Simulation summary

K (space group No. 63) (relaxed using the r2SCAN functional, a the shortest axis and c the longest) was studied in PBEsol + Boltzmann transport with a constant mean free path (remark: not checked against measurements; in the main functional it relaxed into a higher symmetry), where its transverse orbital magnetoresistance Δρ/ρ (averaged over three axes, with field times mean free path at 100 T nm) equals 0.60 %, its transverse orbital magnetoresistance Δρ/ρ (averaged over three axes, with field times mean free path at 1000 T nm) equals 8.3 %, its longitudinal orbital magnetoresistance Δρ/ρ (averaged over three axes, with field times mean free path at 100 T nm) equals 0.005 % and its longitudinal orbital magnetoresistance Δρ/ρ (averaged over three axes, with field times mean free path at 1000 T nm) equals 0.014 %.

Within HSE06 + Boltzmann transport with a constant mean free path, NaAuIn2 (space group Cmcm) (r2SCAN structure, axes a < c < b) (remark: not checked against measurements) is found to have a transverse orbital magnetoresistance Δρ/ρ (averaged over three axes, with field times mean free path at 100 T nm) of 2.9 %, a transverse orbital magnetoresistance Δρ/ρ (averaged over three axes, with field times mean free path at 1000 T nm) of 57 %, a longitudinal orbital magnetoresistance Δρ/ρ (averaged over three axes, with field times mean free path at 100 T nm) of 1.4 % and a longitudinal orbital magnetoresistance Δρ/ρ (averaged over three axes, with field times mean free path at 1000 T nm) of 27 %.